DFT results

DFT (r2SCAN) predicts that interstitial C at the metastable form of the coincidence interface of Al-terminated θ-CuAl2(001) with Ta-terminated WC-type TaN(0001) (one solute atom per 1.08 nm², matched at 3:15 surface cells, rotated by 15°, TaN strained by 0.1% and -3.7%) (remark: not checked against measurements; an idealized interface, with no sites tried inside the TaN; the clean interface may be only metastable) has a segregation energy at the most stable site, relative to an interstitial site in bulk CuAl2 (negative = favourable) of -0.48 eV.
DFT (r2SCAN) predicts that interstitial O at the (211) twin boundary in θ-CuAl2 (most stable interstitial site, one solute atom per 0.74 nm²) (remark: not checked against measurements) has an E_seg relative to a bulk CuAl2 interstitial site (negative = bound) of -0.40 eV.